crystal  case  theory  remark  log10 of the reactive sticking coefficient at 300 °C, neglecting site blocking by the layer
reaction chd* → cyclo[CH2CHCHCHCHCH]* + H* on Ru(0001) precovered with 1.3 dmpd per nm²  1.59 nm² cell, chd: 1,3-cyclohexadiene, dmpd: 2,4-dimethylpentadienyl  harmonic transition-state theory on RPBE//rev-vdW-DF2  any barrier to entering the layer is left out; may be too fast, as any rise to the separated fragments isn't counted  -4.5